Computed values

| Formula | Space group | Theory | Remark | Enthalpy of formation [eV per atom] |
|---|---|---|---|---|
| ordered Mg0.25Cd0.75S0.25Te0.75 | R3m | PBEsol+D3(BJ)+SOC | doubtful: it includes the strain energy of another functional's geometry | -0.43 |
| Ga3Al5As3Sb5 | R3m | PET-OMat-S (machine-learned potential) | - | -0.22 |
| Cs3Rb2AuSbP | R3m | PBEsol+D3 | doubtful: it includes the strain energy of another functional's geometry | -0.40 |
| Al2Fe3Ge | R-3m | PET-OMat-S (machine-learned potential) | not the ground state | -0.16 |
| Heusler MnCo2Sb | - | RPA@PBEsol | doubtful: it includes the strain energy of another functional's geometry | -0.13 |
| LaAu2Zn2 | I4/mmm | AM05 | - | -0.46 |
| ordered In0.125Ga0.875Te0.375Se0.625 | P3m1 | rev-vdW-DF2 | - | -0.43 |
| Ca2CoBiO6 | C2/m | r2SCAN | - | -1.97 |
| Hf2CN4 | P-3m1 | LDA | - | -1.39 |
| Mg3Sc2O6 | R3m | PBEsol | - | -3.08 |
| Ru6SiSb | P4/mmm | PBEsol | - | 0.15 |
| Y3Rh2CuIn3 | P-62m | PBEsol | - | -0.68 |